DFT (r2SCAN) predicts that KCa4(BO3)3 [Ama2] has a mean atoms-in-molecules (AIM) charge on K of 0.83 e, a mean atoms-in-molecules (AIM) charge on Ca of 1.62 e, a mean atoms-in-molecules (AIM) charge on B of 2.39 e and a mean atoms-in-molecules (AIM) charge on O of -1.61 e.
DFT (r2SCAN) predicts that BaPt2B (barium platinum boride) [Ima2, orthorhombic] has a mean atoms-in-molecules (AIM) charge on Ba of 1.36 e, a mean atoms-in-molecules (AIM) charge on Pt of -0.84 e and a mean atoms-in-molecules (AIM) charge on B of 0.32 e.
r2SCAN+rVV10 predicts that Cs2BaU2Se7 (cesium barium uranium selenide) [I4/mmm, tetragonal] has a mean atoms-in-molecules (AIM) charge on Cs of 0.81 e, a mean atoms-in-molecules (AIM) charge on Ba of 1.56 e, a mean atoms-in-molecules (AIM) charge on U of 1.98 e and a mean atoms-in-molecules (AIM) charge on Se of -1.02 e.
DFT (r2SCAN) predicts that YAu5Al2 intermetallic [Immm, orthorhombic] has a mean atoms-in-molecules (AIM) charge on Y of 1.86 e, a mean atoms-in-molecules (AIM) charge on Au of -1.12 e and a mean atoms-in-molecules (AIM) charge on Al of 1.88 e.
DFT (r2SCAN) gives Sc3Ni11Ge4 (scandium nickel germanide) [P63/mmc, hexagonal] a mean atoms-in-molecules (AIM) charge on Sc of 1.58 e, a mean atoms-in-molecules (AIM) charge on Ni of -0.35 e and a mean atoms-in-molecules (AIM) charge on Ge of -0.24 e.
DFT (r2SCAN) predicts that VZn intermetallic [P21/m, monoclinic] has a mean atoms-in-molecules (AIM) charge on V of 0.35 e and a mean atoms-in-molecules (AIM) charge on Zn of -0.35 e.
DFT (r2SCAN) gives MoMnB3 (molybdenum manganese boride) [Cmcm, orthorhombic] a mean atoms-in-molecules (AIM) charge on Mo of 1.05 e, a mean atoms-in-molecules (AIM) charge on Mn of 0.72 e and a mean atoms-in-molecules (AIM) charge on B of -0.59 e.
DFT (r2SCAN) predicts that Mg2Pd2Ga intermetallic [C2/c, monoclinic] has a mean atoms-in-molecules (AIM) charge on Mg of 1.57 e, a mean atoms-in-molecules (AIM) charge on Pd of -1.50 e and a mean atoms-in-molecules (AIM) charge on Ga of -0.14 e.
r2SCAN+U gives KLiCeBr5 (potassium lithium cerium bromide) [C2/c, monoclinic] a mean atoms-in-molecules (AIM) charge on K of 0.88 e, a mean atoms-in-molecules (AIM) charge on Li of 0.90 e, a mean atoms-in-molecules (AIM) charge on Ce of 2.01 e and a mean atoms-in-molecules (AIM) charge on Br of -0.76 e.
DFT (r2SCAN) gives CsPtIO6 [P312, trigonal] a mean atoms-in-molecules (AIM) charge on Cs of 0.93 e, a mean atoms-in-molecules (AIM) charge on Pt of 1.66 e, a mean atoms-in-molecules (AIM) charge on I of 3.45 e and a mean atoms-in-molecules (AIM) charge on O of -1.01 e.
DFT (r2SCAN) predicts that RbMnRuAs2 (rubidium manganese ruthenium arsenide) [I-4m2, tetragonal] has a mean atoms-in-molecules (AIM) charge on Rb of 0.77 e, a mean atoms-in-molecules (AIM) charge on Mn of 0.76 e, a mean atoms-in-molecules (AIM) charge on Ru of -0.18 e and a mean atoms-in-molecules (AIM) charge on As of -0.68 e.
r2SCAN+rVV10 predicts that Fr3IBr2 [P-3m1] has a mean atoms-in-molecules (AIM) charge on Fr of 0.83 e, a mean atoms-in-molecules (AIM) charge on I of -0.81 e and a mean atoms-in-molecules (AIM) charge on Br of -0.84 e.
r2SCAN+rVV10 gives C6H6N4O4 [Cc, monoclinic] a mean atoms-in-molecules (AIM) charge on C of 0.22 e, a mean atoms-in-molecules (AIM) charge on H of 0.31 e, a mean atoms-in-molecules (AIM) charge on O of -0.53 e and a mean atoms-in-molecules (AIM) charge on N of -0.27 e.
DFT (r2SCAN) gives TiNiPtGa intermetallic [F-43m, cubic] a mean atoms-in-molecules (AIM) charge on Ti of 1.53 e, a mean atoms-in-molecules (AIM) charge on Ni of -0.38 e, a mean atoms-in-molecules (AIM) charge on Pt of -1.53 e and a mean atoms-in-molecules (AIM) charge on Ga of 0.39 e.
r2SCAN+rVV10 predicts that BaTaSe3 (barium tantalum selenide) [P63/mmc, hexagonal] has a mean atoms-in-molecules (AIM) charge on Ba of 1.52 e, a mean atoms-in-molecules (AIM) charge on Ta of 1.70 e and a mean atoms-in-molecules (AIM) charge on Se of -1.07 e.
DFT (r2SCAN) gives CuScGeSe3 [Cmcm, orthorhombic] a mean atoms-in-molecules (AIM) charge on Cu of 0.26 e, a mean atoms-in-molecules (AIM) charge on Sc of 1.76 e, a mean atoms-in-molecules (AIM) charge on Ge of 0.71 e and a mean atoms-in-molecules (AIM) charge on Se of -0.91 e.